DFT results

baddeleyite-type hafnium oxide, pair made of a substitutional Sr impurity at the Hf site and a substitutional Ti impurity at the Hf site, charge -1, spin 1/2, about C1 symmetry, nucleus: Hf with 7 O at 2.04 to 2.21 Å, 2.16 Å from the atom with the most spin
functional: HSE06
remark: this charge is never the stable one; the isotropic part lacks core polarization
hafnium-177 hyperfine interaction tensor eigenvalue closest to zero: -10.3 MHz
¹⁷⁷Hf HFC principal value A_ii (second largest in magnitude): -10.5 MHz
largest-magnitude principal value of the ¹⁷⁷Hf hyperfine tensor: -12.1 MHz